First-principles data

According to r2SCAN, Ta on Al's site in MgAl2O4 spinel (Fd-3m) has a shortest Ta–O bond length, q = +1 of 2.00 Å, a Δr(Ta) from the lattice site, q = +1 of 0.00 Å, a shortest Ta–O bond length, q = 0 of 2.09 Å, a Δr(Ta) from the lattice site, q = 0 of 0.00 Å, a shortest Ta–O bond length, q = -1 of 2.17 Å and a Δr(Ta) from the lattice site, q = -1 of 0.14 Å.